Simulation summary

HfTaN2 in P63/mmc by GGA-PBEsol -> formation energy -1.5 eV per atom
MgLiCsS2 in I-4m2 by GGA-PBEsol -> computed smallest direct gap 3.405 eV
CsYHgF6 in P312, -1% uniaxial strain along [0001] by GGA-PBEsol -> energy relative to the unstrained cell 0.095 meV/atom, uniaxial stress, positive in tension -0.137 GPa
Pt2PdFe in P4/mmm by HSE -> volume 15 Å³ per atom
LuCsSe2 in P63/mmc, on the lattice of CsLuS2 by r²SCAN (remark: without LO-TO splitting) -> highest zone-center phonon frequency 219 cm⁻¹
Sn2Sr3Li4N6 in C2/m by GGA-PBEsol -> mean electron effective mass 0.23 electron masses
ScNaSe2 in I-42d by r²SCAN (remark: doubtful: it relaxed to a cell whose proportions differ from the given one's by over 8%) -> volume 30 Å³ per atom
Li3NaB2F10 in C2/m, +1% biaxial strain in the (001) plane by PET-OMat-S (machine-learned potential) -> lowest optical phonon at the zone centre (negative if imaginary) -93.59 cm⁻¹